First-principles data

Ag$_2$Al$_5$ (space group #166), neutral silver self-interstitial, 28-atom simulation cell, Al-rich chemical potentials / vdW-DF-cx (remark: doubtful: it includes the strain energy of another functional's geometry) / formation energy E$_f$: 3.45 eV
MgPbSeTe (space group #160) / HSE06@PBE / calculated smallest direct gap: 1.418 eV
CoPdNi (space group #156) / EAM (force field) / elastic stiffness c44: 49.02 GPa
Cd2AsPSe6 (space group R3) / r2SCAN+D3(BJ) / electron band mass: 0.22 mₑ
ZnCl2 (space group R-3m), sheet, 4 layers / rev-vdW-DF2 / valence band maximum below the vacuum level: 7.94 eV
spinel CdIn2O4 (space group Fd-3m) / MACE-MPA-0 (machine-learned potential) / B$_0$: 125 GPa
HfTiS$_2$Se$_2$ (space group #6), 2D slab, N = 2 layers / PBE+D3(BJ) (remark: doubtful) / density of states within about 0.2 eV of the Fermi energy: 0.120 states/eV per atom
ordered In$_{0.8}$Al$_{0.2}$P (space group #82), (100) surface plane, 18.5 Å thick / PBE+D3(BJ) / electron affinity χ: 3.38 eV
VCrF6 (space group R-3) / r²SCAN / magnetization M: 0.62 Bohr magnetons per atom
La$_2$Zn$_6$SnGe$_2$ (space group #38) / r²SCAN / density of states within about 0.4 eV of the Fermi energy: 0.170 states/eV per atom / mixing enthalpy with respect to P$\bar{6}$2m La$_2$Zn$_6$Ge$_3$ and P$\bar{6}$2m La$_2$Zn$_6$Sn$_3$: 9.284 meV/atom
ordered Hf$_{0.5}$Ti$_{0.5}$O$_2$ (space group #113), (100) surface plane, 9.4 Å thick / AM05 / valence band maximum below the vacuum level: 7.32 eV
ordered Cs$_{0.5}$Rb$_{0.5}$F (space group #123) / PBE / calculated band-gap energy: 5.08 eV
CoCu (space group #164), (10$\bar{1}$0) surface plane, 8.7 Å thick / PBE / density of states within about 0.2 eV of the Fermi energy: 0.712 states/eV per atom / spin polarisation in the vicinity of the Fermi level: -52.06 % / largest on-site spin moment: 1.846 μB
Ge$_2$Sc$_2$Te$_5$ (space group #164), neutral hydrogen interstitial defect, 36-atom supercell / LDA / total magnetic moment per cell: 1 μB / largest on-site spin moment: 0.467 μB
CdHgSeTe (space group #160), (11$\bar{2}$0) surface plane, 4.5 Å thick / RPBE / electron affinity χ: 3.38 eV
ZnIn$_2$Se$_4$ (space group #82) / r²SCAN / Hill shear modulus: 19.30 GPa / Young's modulus (Voigt–Reuss–Hill average): 48.94 GPa / elastic stiffness c11: 49.66 GPa / elastic stiffness c12: 29.37 GPa / elastic stiffness c13: 26.61 GPa / elastic stiffness c33: 51.85 GPa
Al2Se3 (space group R3), Sb substituting for Se (site 2 of 4), 1 in 24 / r²SCAN / substitution energy: 2.01 eV
Tl$_3$AsSe$_2$S (space group #8) / r²SCAN / calculated largest E$_g$ near the Fermi energy: 1.184 eV / calculated HOMO-LUMO gap: 1.184 eV
ordered In$_{0.75}$Ga$_{0.25}$Se (space group #156), neutral selenium vacancy defect (site 3 of 4), 32-atom host supercell, chemical potentials taken from the elemental phases / SevenNet-l3i5 (machine-learned potential) (remark: doubtful: it includes the strain energy of another functional's geometry) / formation energy E$_f$: 1.72 eV
W$_2$MoSi$_6$ (space group #12), (100) surface plane, 11.7 Å thick / WC / work function: 4.44 eV
zircon-type ThGeO$_4$ / MACE-MPA-0 (machine-learned potential) / Hill shear modulus: 54.55 GPa / Young's modulus (Voigt–Reuss–Hill average): 145.8 GPa / elastic stiffness c11: 244.1 GPa / elastic stiffness c12: 58.34 GPa / elastic stiffness c13: 109.7 GPa / elastic stiffness c33: 331.6 GPa
Sr$_2$Ni$_2$SiGe (space group #25), neutral germanium vacancy defect, 24-atom host supercell, chemical potentials taken from the elemental phases / r²SCAN (remark: doubtful: it includes the strain energy of another functional's geometry) / formation energy E$_f$: 2.10 eV
Co, (0001) slab, thickness ≈ 8 Å, Cu substituted for the outermost Co / r²SCAN / magnetization M: 0.85 Bohr magnetons per atom
CdH2O2 (space group P-3m1), sheet, 3 layers / HSE06@PBE / valence band maximum below the vacuum level: 5.56 eV
WSeTe (space group #164) / HSE06@PBE / calculated smallest direct gap: 1.873 eV
hcp Al (space group P63/mmc), (10-10) surface, 9.8 Å film / r²SCAN (remark: doubtful: it includes the strain energy of another functional's geometry) / E$_{surf}$: 0.90 J m⁻² [expt.: Al (fcc, Fm-3m): mean surface energy = 1.14 J/m²]
BaGeO3 (space group P212121), (001) surface, 19.3 Å film / LAK / electron affinity χ: 1.45 eV
Na$_4$TeSeO$_6$ (space group #143) / PBE (remark: doubtful: it includes the strain energy of another functional's geometry) / enthalpy of formation: -1.42 eV per atom
Pb5S4Se (space group Immm) / PET-OMAD-S (machine-learned potential) (remark: without LO-TO splitting) / highest Γ-point phonon frequency: 206 1/cm
Mg2Zn3O5 (space group Cm), neutral Zn vacancy (site 2 of 3), 30-atom cell / r²SCAN / mean radial displacement of the defect's first coordination shell (positive outward): 0.214 angstrom / maximum host-atom displacement Δr$_{max}$: 0.220 angstrom
YNbO$_4$ (space group #13) / r²SCAN / cell parameter a: 5.108 angstrom / unit-cell parameter b: 5.432 angstrom / c-axis length: 5.312 angstrom
GeSiCSn (space group R3m), (11-20) surface, 5.6 Å film / WC (remark: doubtful: it includes the strain energy of another functional's geometry) / E$_{surf}$: 1.27 J m⁻²